We ran RPBE//rev-vdW-DF2 on CH₃CHI on the (111) surface of iridium precovered with 7.8 CO species per nm² (cell cross-section 1.03 nm^2) (remark: the same calculation in rev-vdW-DF2 missed its lab check on clean surfaces; the layer rearranges into a higher form than its reference, and a lower one may exist; an adsorbed state may be short-lived) and found that its formation energy (gas-phase references: CH₄, HI, H₂) is 3.54 eV. We ran PBE0-D3(BJ) on r2SCAN+rVV10 geometries on one Ne atom in LaAlO₃ with an amorphous structure (at one cell's bottleneck, in a ring of 2 Al, 2 La and 4 O atoms, centred 1.15 Å from the nearest atom of the undisturbed glass, closest contact Ne to O 2.33 Å) (remark: not checked against measurements; a learned potential made the glass; bonds of the glass change; the top is approximate, as no saddle converged) and found that its Ea for permeation (highest transition state on the easiest route through the glass vs. the free gas) is 2.00 eV and its ETS − E_min for diffusion (TS: highest point of the easiest path through the glass, min: lowest-energy site) is 1.50 eV. When mode I cleavage on (101̄1) in hexagonal vanadium disilicide (VSi₂) (space group P6₂22) (C40-type structure, cut along a corrugated surface whose sides mesh by 0.03 Å, Si terminating both sides) is calculated with PBEsol on rescaled r2SCAN geometries (remark: not checked against measurements; may be of another magnetic state), the ideal work of separation to form two surfaces relaxed with (1×1) periodicity is 4.72 J/m2. When a C atom (in C5HCuF6O2; bonded to 3 F and C; one of 2 alike) of the adsorbed product of the step Si-H* + Cu(hfac)2 → Si-Cu(hfac)* + Hhfac on silicon (100) surface in the 2×1 reconstruction with one hydrogen atom bonded to each dimer atom (0.85 nm⁻² coverage) is calculated with r2SCAN ΔSCF on r2SCAN+rVV10 geometries (remark: its lab check passed, but had no case like this; the product may have lower forms), the EB(C 1s) (adsorbate-free surface E_vac = 0, calibrated to one experimental line) is 296.78 eV. We ran GGA-PBEsol on a single silver adatom at the B-type step edge, with its triangular microfacet, on hafnium (0001) and found that its first-neighbor distance to Hf at the foot of the step is 2.81 angstrom and its absolute value of the Hirshfeld magnetic moment at the step's foot is 0.00 μ_B. We ran HSE on the F_O–Sc_Mg pair in magnesium oxide (MgO) (charge 0, spin 1, about Cs symmetry, nucleus: O with 6 Mg at 2.06 to 2.14 Å, 3.62 Å from the atom with the most spin) (remark: the ground state is unsure) and found that its oxygen-17 hyperfine interaction tensor eigenvalue closest to zero is -47.2 MHz, its oxygen-17 hyperfine interaction tensor eigenvalue with the middle absolute value is -47.4 MHz, its ¹⁷O A-tensor eigenvalue of largest magnitude is -56.3 MHz and its core spin-polarisation contribution to A_iso(¹⁷O) is 1.39 MHz. When t-PbZr₀.₅Ti₀.₅O₃(001) (space group P4mm) between Co-terminated CoAl(001) electrodes in short circuit (17 cation planes thick, ending in PbO, ordered alloy, CsCl-type CoAl strained to fit the film, abrupt single-domain model, planes counted from the interface that the polarization points away from) is calculated with r2SCAN+rVV10 (remark: not checked against measurements), the local density of states at the Fermi energy in cation plane 1 is 0.15 per eV per cation, the local density of states at the Fermi energy in cation plane 2 is 0.032 per eV per cation, the local density of states at the Fermi energy in cation plane 3 is 0.0076 per eV per cation, the local density of states at the Fermi energy in cation plane 4 is 0.0013 per eV per cation, the local density of states at the Fermi energy in cation plane 5 is 0.00031 per eV per cation and the local density of states at the Fermi energy in cation plane 6 is 3.1e-05 per eV per cation. When the Ba_Hf–W_Hf pair in m-hafnium oxide (charge +1, spin 1/2, about C1 symmetry, nucleus: Hf with 7 O at 1.97 to 2.62 Å, 2.25 Å from the atom with the most spin) is calculated with PBEsol on HSE06 geometries (remark: a lower, rearranged state exists), the spin density integrated over the atom's Voronoi cell is -0.010 electrons. When the recoil ejection of Zn from the surface of ZnO(101̄0) (wurtzite), bare then modified, O ⟶ 2 F at 0.7 nm⁻² (kick along the outward normal to the Zn atom, which has 2 Zn-O and 2 Zn-F bonds to the surface and lies 1.36 Å below the highest atom, 1.34 nm² cell at 0 K, one trajectory after a recoil of 9.324 eV, the departing fragment being the kicked atoms with any ligands that hung on them, less any that have broken away) is calculated with r2SCAN molecular dynamics, the force pulling the departing fragment back at t = 117.8 fs is 1.74 eV/Å and the force pulling the departing fragment back at t = 144.04 fs is 1.87 eV/Å. When the Ba_Zr defect in baddeleyite (zirconia) (M_tot = 1 μ_B at q = +1, M_tot = 0 μ_B at q = 0) is calculated with r²SCAN (remark: the same atoms are lower as another defect; the host also self-traps holes; such energies were too low in their lab check), the vertical excitation energy from the VBM to the defect level, initial charge state +1 is 1.39 eV. We ran binary-encounter-Bethe (BEB) theory on G0W0 levels//ωB97X-D3(BJ) on gaseous BiBr3 (name: bismuth tribromide) (remark: this method missed its lab check) and found that its maximum total electron ionization cross section σ_max is 17.9 Å². When a gain peak (mostly the rock of CH3 bonded to C) in the infrared difference spectrum (after less before, reacting groups only, field normal to the surface, 20 cm-1 line width) of the step AlMe2(OiPr) → AlMe(OiPr)* + Me* on pristine Ru(0001) slab (supercell cross-section 1.0 nm²) is calculated with r2SCAN+rVV10 (remark: not checked against measurements; the product may have lower forms), the IR intensity gained per cell (single-line equivalent at equal height) is 9.7 km/mol. We ran rev-vdW-DF2 on subsurface interstitial N under the Mo(111) surface (the most weakly bound atom of an adsorbed layer of 5.8 N atoms/nm² (3 per cell), with the others left on the surface, most stable site up to 2.15 Å deep) and found that its height of N relative to the top atomic plane of the clean surface is -2.40 angstrom, its minimum N–Mo interatomic distance is 2.04 angstrom, its distance from N to its nearest N neighbor in the adlayer is 3.73 angstrom and its net charge on nitrogen (Bader partitioning) is -1.41 e. We ran r²SCAN on an In atom (bonded to 5 O; to 6 O without the defect; 2.87 Å from the defect) at an O vacancy holding two H (charge 0; as two H on metals; the missing O was bonded to 4 In; nearest metals In at 2.1 Å, In at 2.2 Å, In at 2.4 Å, In at 2.9 Å and In at 3.9 Å) in amorphous In2O3 (remark: such values missed their lab check, which had only other elements; a learned potential made the glass; the sign means little, as η is near 1) and found that its ¹¹⁵In quadrupolar coupling constant C_Q is 249 MHz and its quadrupolar asymmetry parameter ηQ is 0.97. We ran r2SCAN on rescaled RPBE geometries on the Clᵢ defect in cubic iron (Fe) (space group Im3̄m) (ferromagnetic, p(Cl₂) = 1 bar, assuming no compound formation) (remark: not checked against measurements; the small cell strains the interstitial, raising its energy; this functional tends to overestimate metals' moments) and found that its log10 of the chlorine solubility (atoms per host atom) at 100 °C is -55.6, its log10 of the chlorine solubility (atoms per host atom) at 400 °C is -32.8 and its log10 of the chlorine solubility (atoms per host atom) at 800 °C is -22.2. We ran PBEsol on rescaled r2SCAN geometries on Cl migration by the interstitial mechanism in Ti2AlN (space group P63/mmc) (remark: not checked against measurements) and found that its migration barrier for 3D diffusion without ZPE correction is 5.10 eV and its 3D diffusion barrier with r2SCAN zero-point correction is 5.10 eV. We ran r2SCAN ΔSCF on an O atom (neighbours Zn at 1.94 Å (which has 4 O), Ga at 1.99 Å (4 O), Zn at 2.09 Å (4 O), In at 2.16 Å (5 O); 2.35 Å from the defect) at an O vacancy holding one H (charge +1; as H on metal; the missing O was bonded to 2 Ga and 2 Zn; nearest metals Ga at 1.8 Å, Ga at 1.9 Å, Zn at 2.5 Å, Zn at 2.7 Å and Zn at 3.3 Å) in amorphous In-Ga-Zn oxide (In:Ga:Zn = 1:1:4) (remark: not checked against measurements; a learned potential made the glass; includes a lasting rearrangement of the glass; without the cell's charged background, about 0.2 eV higher per unit of positive charge) and found that its O 1s BE shift vs. mean O BE of the defect-free film is 0.43 eV. We ran r²SCAN on a near-interface Ga dangling bond backed by three N, SiO₂ on the polar faces of Al₀.₂₅Ga₀.₇₅N (0.6 Å into the Al0.25Ga0.75N from interface 1, the metal face, (0001), of Al0.25Ga0.75N against SiO2, total charge 0, reaction: among the atoms of Ga• + NH3, a step that breaks N-H and forms Ga-H) (remark: one path at one site in one model; not checked against measurements) and found that its energy of the initial state with respect to the neutral dangling bond plus free NH₃ is -1.22 eV and its final-state energy relative to the isolated neutral dangling bond and gas-phase NH₃ is 0.05 eV. When the Mg_Sc–Mg_Sc pair in cubic scandium oxide (ground-state configuration in each charge state) is calculated with DD-r2SCAN (remark: the pair may not be bound; not checked against measurements), the lowest eigenvalue of the elastic dipole tensor in charge state -2, with the Fermi level at the VBM (positive for lattice expansion) is -2.1 eV, the intermediate principal value of the elastic dipole tensor (positive = expansive) for charge state -2, Fermi level at the VBM is -1.2 eV and the P_max(q = -2, EF = E_VBM), largest eigenvalue of the elastic dipole tensor (positive = expansion) is -0.3 eV. We ran HSE06-D3(BJ)//r2SCAN+rVV10 on the etch step (*Ge)GeHF2 → *GeF + GeHF(g) (GeHF leaving) on H/Ge(111) at a coverage of one H on every top-layer Ge atom (supercell cross-section 1.25 nm²) (remark: its k-points omit Γ, so the gap may be too wide; the saddle covers only part of the step) and found that its computed electronic gap of the thin slab model at the TS geometry, counting surface states is 1.69 eV. When cubic sodium chloride (NaCl) (space group Fm3̄m) (shear plane (110), shear direction [11̄0], remaining stresses zero) is calculated with r²SCAN, the strain normal to the shear plane at 1.4% shear strain is 0.1 %, the strain normal to the shear plane at 3.5% shear strain is 0.3 %, the strain normal to the shear plane at 7% shear strain is 0.9 %, the strain normal to the shear plane at 10.5% shear strain is 1.8 % and the strain normal to the shear plane at 14% shear strain is 3.3 %. When the reaction Mo((CH3)3CN)2(N(CH3)2)2* + H* → Mo((CH3)3CN)2(N(CH3)2)* + HN(CH3)2* on Si-terminated tetragonal MoSi2(112) precovered with 4.8 H per nm² (cell cross-section 1.65 nm^2) is calculated with r2SCAN+rVV10//rev-vdW-DF2 (remark: the same calculation in rev-vdW-DF2 missed its lab check on clean surfaces' barriers; the surface itself rearranges), the transition-state energy relative to the separately adsorbed reactants is 1.20 eV. We ran HSE06 ΔSCF on an O atom (bonded to 1 Si at 1.72 Å and 2 Al at 1.87 to 1.96 Å; 2.3 Å from the defect's centre; 0.9 Å into the amorphous Al2O3 from the interface at the Si face (0001) of 4H-SiC) at an O vacancy (charge 0; 2.9 Å into the amorphous Al2O3 from the interface at the Si face (0001) of 4H-SiC) in a stack of Al2O3 on 4H-SiC(0001) (remark: atoms' shifts narrowly missed their lab check; one small model of the interface) and found that its O 1s binding energy shift relative to the average inside the defect-free amorphous Al₂O₃ is -0.07 eV. We ran optB88-vdW on rev-vdW-DF2 geometries on an ordered monolayer of the amine C18H39N (R-NH2 → RNH2*, R = octadecyl) on bare (110) surface of NiAl (4.33 × 10¹⁴ molecules/cm², 1 per cell) (remark: this kind of calculation missed its lab check; such changes were mostly too negative; noisy by about 0.05 eV) and found that its WF shift vs. uncoated substrate is -2.81 eV.